First-principles data

Within rev-vdW-DF2, an interstitial C atom just below the stepped (211) surface of rhodium (1.4 C atoms/nm², most stable site 2.15 to 4.3 Å deep) is found to have a vibrational frequency of C in the fixed host (lowest of three modes) of 569 cm⁻¹, a vibrational frequency of C in the fixed host (middle of three modes) of 573 cm⁻¹ and a vibrational frequency of C in the fixed host (highest of three modes) of 574 cm⁻¹.
an added carbon atom in amorphous W2C (in one cell, at the most stable site, with nearby atoms W 2.07, W 2.14, W 2.14, W 2.15, W 2.20, W 2.21 Å away) was studied in r2SCAN meta-GGA (remark: a learned potential made the glass), where its vibrational frequency of C in the fixed host (lowest of three modes) equals 546 cm⁻¹, its vibrational frequency of C in the fixed host (middle of three modes) equals 660 cm⁻¹ and its vibrational frequency of C in the fixed host (highest of three modes) equals 711 cm⁻¹.
Within rev-vdW-DF2, subsurface C interstitial at the Al-terminated Al3Ti(110) surface (1.4 C atoms/nm², most stable site 2.15 to 5 Å deep) is found to have a vibrational frequency of C in the fixed host (lowest of three modes) of 402 cm⁻¹, a vibrational frequency of C in the fixed host (middle of three modes) of 663 cm⁻¹ and a vibrational frequency of C in the fixed host (highest of three modes) of 670 cm⁻¹.
Within r2SCAN meta-GGA, an added carbon atom in amorphous MoN (in one cell, at the most stable site, with nearby atoms Mo 2.02, Mo 2.07, Mo 2.07, Mo 2.12, Mo 2.16 Å away) (remark: a most stable site has a host atom moved to another place, and a lower one may have been missed; a learned potential made the glass) is found to have a vibrational frequency of C in the fixed host (lowest of three modes) of 473 cm⁻¹, a vibrational frequency of C in the fixed host (middle of three modes) of 660 cm⁻¹ and a vibrational frequency of C in the fixed host (highest of three modes) of 756 cm⁻¹.